Calculated properties

With r2SCAN meta-GGA, we obtain for RhPt2Ge3 (R-3c) an unscreened free-electron (Drude) plasma energy of 6.76 eV, a minimum Drude plasma frequency over polarization directions of 5.70 eV, an energy of the lowest plasmon mode of 18.47 eV, a −Re(ε)/Im(ε) at a wavelength of 633 nm of 0.53, a total solar absorptance of an opaque surface of 35 % and a light transmittance τv of a 10 nm layer of 32 %. Calculations on Ba2GaBi4 (I4/mmm) with r²SCAN+rVV10 yield a DOS-weighted average of E − EF over occupied Bi 6s states of -10.51 eV, a 6p orbital population per Bi atom (occupied states) of 3.6 and a DOS-weighted average of E − EF over occupied Bi 6p states of -2.04 eV. With HSE06 hybrid DFT, we obtain for K3PaSn2Te6 (C2/m) a calculated energy gap of 1.57 eV. Calculations on MoAt3 (P63/mcm) with r²SCAN+rVV10 yield a basal-plane hole effective mass of 3.4 m₀ and a mh* (∥ c) of 1.1 m₀. Calculations on La2Ag2Al3 (C2/m) with r2SCAN meta-GGA yield an avg. Bader charge (La) of 1.29 e, an avg. Bader charge (Ag) of -1.26 e and an avg. Bader charge (Al) of -0.02 e. Calculations on KFeAlF6 (C2/c) with r²SCAN+U shifted to the HSE06 gap yield a photon energy at which the direct absorption coefficient reaches 1 μm⁻¹ of 7.84 eV, a calculated excess of the optical onset over the energy gap of 3.53 eV, a photon energy at which the direct absorption coefficient reaches 10 μm⁻¹ of 8.26 eV, an absorption coefficient at 589 nm from direct transitions of 0.00 per μm and a η_max of an ideal 0.5 μm thick solar cell (direct transitions only) of 0.0 %. Calculations on Sr5AuZn2 (I4/mcm) with r2SCAN meta-GGA yield an unscreened free-electron (Drude) plasma energy of 2.26 eV, a minimum Drude plasma frequency over polarization directions of 1.82 eV, an energy of the lowest plasmon mode of 8.87 eV, a −Re(ε)/Im(ε) at a wavelength of 633 nm of 0.84, a total solar absorptance of an opaque surface of 35 % and a light transmittance τv of a 10 nm layer of 43 %. Calculations on Ta6Mo5Pd (Immm) with r2SCAN meta-GGA yield a Vzz(Pd) of 1.79 ×10²¹ V/m², an asymmetry parameter of the electric field gradient at Pd of 0.48, a Pd NQCC (absolute value) of 28.5 MHz and a position of the highest-frequency peak in the palladium NQR spectrum of 8.21 MHz. Calculations on CsRbGeO2S (C2/m) with r2SCAN meta-GGA yield a 4p orbital population per Ge atom (occupied states) of 1.4, a VBM-referenced center of mass of the occupied Ge 4p partial DOS of -4.61 eV, a 2p orbital population per O atom (occupied states) of 5.1, a VBM-referenced center of mass of the occupied O 2p partial DOS of -2.28 eV, a 3p orbital population per S atom (occupied states) of 5.0 and a VBM-referenced center of mass of the occupied S 3p partial DOS of -0.95 eV. With r2SCAN meta-GGA, we obtain for LaTi2Fe9 (R-3m) an average volume per atom of 14.3 Å³/atom. Calculations on Hf2CuSi4 (Cmcm) with r2SCAN meta-GGA yield an enthalpy of formation of -0.52 eV/atom. With r2SCAN meta-GGA, we obtain for Ni5Pt2Cu (I4/mmm) an average Bader volume of Ni of 10.6 Å³, an average Bader volume of Pt of 15.8 Å³ and an average Bader volume of Cu of 11.0 Å³. With r²SCAN+rVV10, we obtain for C6H6I2N2O (P-1) a mh* (∥ c) of 1.7 m₀ and an effective mass of holes at 15° to the bc-plane normal of 49 m₀. Calculations on CuTaNbS4 (P3m1) with r²SCAN+rVV10 yield a worst-axis resistivity scaling figure of merit ρ0 × λ of 938 ×10⁻¹⁶ Ω m². With r2SCAN meta-GGA, we obtain for Zr2MoAl (P4/mmm) a Drude plasma energy ħΩ_p of 4.12 eV, a r.m.s. Fermi speed of 4.69 ×10⁵ m/s, a ρ0 × λ of 14.2 ×10⁻¹⁶ Ω m², a minimum plasma energy ħω_p of 3.17 eV, a maximum plasma energy ħω_p of 4.52 eV and a resistivity scaling figure of merit ρλ for the best axis of 11.8 ×10⁻¹⁶ Ω m². With r²SCAN+U+rVV10, we obtain for MnF4 (C2/c) an electron effective mass along [001] of 0.77 m₀. With r²SCAN+rVV10, we obtain for Cs2SrBr3Cl (Immm) a calculated energy gap of 4.96 eV. With r2SCAN meta-GGA, we obtain for SiB6 (R-3m) a magnetization M of 0.08 μ_B/atom. With r2SCAN meta-GGA, we obtain for Ba2RhIrGa6 (C2/m) an unscreened free-electron (Drude) plasma energy of 1.91 eV, a minimum Drude plasma frequency over polarization directions of 1.82 eV, an energy of the lowest plasmon mode of 12.32 eV, a total solar absorptance of an opaque surface of 48 %, a light transmittance τv of a 10 nm layer of 19 % and a hyperbolic bandwidth of 0.00 eV. With r2SCAN meta-GGA, we obtain for PbTaS2 (P63/mmc) an unscreened free-electron (Drude) plasma energy of 4.70 eV, a minimum Drude plasma frequency over polarization directions of 2.90 eV, an energy of the lowest plasmon mode of 18.86 eV, a total solar absorptance of an opaque surface of 51 %, a light transmittance τv of a 10 nm layer of 45 % and a hyperbolic bandwidth of 0.31 eV. With r2SCAN meta-GGA, we obtain for ZrNbAl6 (P4/mmm) an interband contribution to ε2 at 0.5 eV of 32, an interband contribution to ε2 at 0.75 eV of 24, an interband contribution to ε2 at 1 eV of 18, an interband contribution to ε2 at 1.25 eV of 15, an interband contribution to ε2 at 1.5 eV of 21 and an interband contribution to ε2 at 2 eV of 21. Calculations on Ti4GaAl (C2/m) with r2SCAN meta-GGA yield an average interband ε₂ between 800 and 2500 nm of 38. Calculations on 121Sb Mössbauer spectroscopy of C6H15SSb (P31c) with r²SCAN+rVV10 yield a δ(Sb) relative to InSb of 2.71 mm/s, an eQV_zz(Sb) of -3.17 mm/s, a Vzz(Sb) of 7.23 ×10²¹ V/m² and an asymmetry parameter of the electric field gradient at Sb of 0.00. With r2SCAN meta-GGA, we obtain for MnFeAl2 (I4/mmm) an elastic tensor component C11 of 165 GPa, an elastic tensor component C12 of 119 GPa, an elastic tensor component C13 of 86.8 GPa, an elastic tensor component C33 of 161 GPa, an elastic tensor component C44 of 112 GPa and an elastic tensor component C66 of 140 GPa. With r2SCAN meta-GGA, we obtain for TiVGa2 (P4/mmm) an average Bader volume of Ti of 11.1 Å³, an average Bader volume of V of 12.9 Å³ and an average Bader volume of Ga of 17.7 Å³. Calculations on Sr2Ca2Sb2S (I4/mmm) with r²SCAN+rVV10 yield an elastic tensor component C11 of 102 GPa, an elastic tensor component C12 of 9.4 GPa, an elastic tensor component C13 of 14.2 GPa, an elastic tensor component C33 of 97.1 GPa, an elastic tensor component C44 of 20.4 GPa and an elastic tensor component C66 of 22.0 GPa. Calculations on ScZrSe2 (Imm2) with r2SCAN meta-GGA yield a 3d orbital population per Sc atom (occupied states) of 1.9, a DOS-weighted average of E − EF over occupied Sc 3d states of -2.54 eV, a 4d orbital population per Zr atom (occupied states) of 3.1, a DOS-weighted average of E − EF over occupied Zr 4d states of -2.60 eV, a 4p orbital population per Se atom (occupied states) of 4.6 and a DOS-weighted average of E − EF over occupied Se 4p states of -4.61 eV. Calculations on CaZn2Ga2 (I4/mmm) with r2SCAN meta-GGA yield a DOS at EF of 0.31 per eV per atom. With r²SCAN+U, we obtain for CsFeBP3O11 (Pnma) a magnetization M of 0.00 μ_B/atom. With r2SCAN meta-GGA, we obtain for HfWZn4 (F-43m) a CIE L* of 74, a redness (a*) of 1, a color parameter b* of 0.00 and a C*ab of 1. Calculations on SrBiO3 (R-3) with r2SCAN meta-GGA yield a VB1–VB2 splitting of 1.39 eV. With r2SCAN meta-GGA, we obtain for ZrNi4Al3 (R-3m) a Vzz(Zr) of -5.76 ×10²¹ V/m², an asymmetry parameter of the electric field gradient at Zr of 0.00, a Zr NQCC (absolute value) of 24.5 MHz and a position of the highest-frequency peak in the zirconium NQR spectrum of 7.35 MHz.